Computed values

Formula, Functional, Remark, E_m(N_i) along [-111] [eV], E_m(N_i) along [1-45] [eV]
grain boundary diffusion of N along the Σ7 (321)[-111] symmetric tilt boundary in fcc Rh, RPBE, the same calculation in r2SCAN missed its lab check, 0.69, 0.83